compound & system & theory & remark & most stable defect charge state at the valence-band edge of 4H-SiC [e] & stable charge q for a Fermi energy at the 4H-SiC conduction-band edge [e] \\
\hline
an O vacancy near the interface of SiO2 on 4H-SiC(11-20) & 0.6 Å into the amorphous SiO2 from interface 2, at a site bonded to 1 C + 1 Si & r²SCAN & one site in one model; shallow levels aren't counted & 1 & 0.00 \\